First-principles data

Si₂BP (I4̄2d) was studied in r2SCAN meta-GGA, where its formation energy per atom equals -0.20 eV atom⁻¹.